First-principles data

With PBE, we obtain for orthorhombic ordered Sn$_{0.5}$Ge$_{0.5}$ (space group Fmmm, orthorhombic) (shear strain of +1.5% between the [010] and [100] directions) a minimum optical phonon frequency ω$_{min}$ at the Γ point (imaginary modes negative) of 32.26 cm^-1.

Calculations on tetragonal magnesium niobium oxide (MgNb$_{2}$O$_{6}$) (space group P4$_{2}$/mnm, tetragonal) with SevenNet-0 (machine-learned potential) yield a minimum optical phonon frequency ω$_{min}$ at the Γ point (imaginary modes negative) of -119.0 cm^-1.

With PET-MAD-S 1.6 (machine-learned potential), we obtain for rhombohedral calcium gallium antimonide (CaGa$_{2}$Sb$_{2}$) (space group R$\bar{3}$m, rhombohedral) a minimum optical phonon frequency ω$_{min}$ at the Γ point (imaginary modes negative) of 59.28 cm^-1.

Calculations on Cs2SnBr6 (space group Fm-3m) with PET-OMat-S (machine-learned potential) yield a minimum optical phonon frequency ω$_{min}$ at the Γ point (imaginary modes negative) of 19.39 cm^-1.

With r2SCAN, we obtain for rhombohedral lead aluminum zirconium oxide (PbAl$_{2}$ZrO$_{6}$) (space group R32, rhombohedral) a minimum optical phonon frequency ω$_{min}$ at the Γ point (imaginary modes negative) of -229.5 cm^-1.

With r2SCAN, we obtain for a sheet of MoTe2 a minimum optical phonon frequency ω$_{min}$ at the Γ point (imaginary modes negative) of 117.5 cm^-1.

With SevenNet-0 (machine-learned potential), we obtain for monoclinic lanthanum scandium oxide (LaScO$_{3}$) (space group P2/m, monoclinic) a minimum optical phonon frequency ω$_{min}$ at the Γ point (imaginary modes negative) of -126.6 cm^-1.

Calculations on TiAl (space group P-6m2) (-3% biaxial strain in the (0001) plane, other dimensions held) with MACE-MPA-0 (machine-learned potential) yield a minimum optical phonon frequency ω$_{min}$ at the Γ point (imaginary modes negative) of 169.7 cm^-1.

With MACE-MPA-0 (machine-learned potential), we obtain for orthorhombic cadmium tin magnesium oxide (CdSnMg$_{2}$O$_{4}$) (space group Imm2, orthorhombic) a minimum optical phonon frequency ω$_{min}$ at the Γ point (imaginary modes negative) of 47.75 cm^-1.

Calculations on anatase-type ZrO$_{2}$ (-3% isotropic strain within the (110) plane) with r2SCAN yield a minimum optical phonon frequency ω$_{min}$ at the Γ point (imaginary modes negative) of 104.9 cm^-1, a mean clamped-ion dielectric constant of 4.143 and a mean long-wavelength refractive index of 2.035. Experiment gives unstrained ZrO2 (phase not stated) a refractive index of 2.19 (average index). Experiment gives unstrained ZrO2 (tetragonal, P42/nmc) an electronic permittivity of 4.9 (average over directions).

With PBE+D3(BJ), we obtain for wurtzite CuI (space group P6$_{3}$mc, hexagonal) a minimum optical phonon frequency ω$_{min}$ at the Γ point (imaginary modes negative) of 32.05 cm^-1.

With PET-OMAD-S+D3(BJ) (machine-learned potential), we obtain for AlB5N3P3 (space group Cm) a minimum optical phonon frequency ω$_{min}$ at the Γ point (imaginary modes negative) of 59.03 cm^-1.